Within r2SCAN, monoclinic UB [C2/m] is found to have an average volume per atom of 13.2 Å3/atom. SrAu2O4 [I41/a] was studied in HSE06, where its computed smallest direct band-gap energy Eg,dir equals 3.30 eV. Li2Mg3Mn2N4 [Pmm2] was studied in r2SCAN, where its enthalpy of formation equals -0.60 eV per atom. Within r2SCAN, cubic Ta₂Co₃OsBe₂ [Pn-3m] is found to have a density of 12.44 g/cc, a cohesive energy (E_coh) of 5.94 eV per atom and a DOS(EF) of 0.27 per eV per atom. orthorhombic Lu₂Os₂Rh₃B₄ [Fmmm] was studied in r2SCAN, where its average volume per atom equals 13.4 Å3/atom. Within HSE06, hexagonal CaHgPb [P6₃mc] is found to have a computed energy band gap of 0.00 eV. Within r2SCAN+U, Ni9O10 [P-1] is found to have an enthalpy of formation of -1.14 eV per atom. monoclinic Li₂CoBr₂Cl₂ [Pm] was studied in r2SCAN+rVV10, where its computed energy band gap equals 1.64 eV.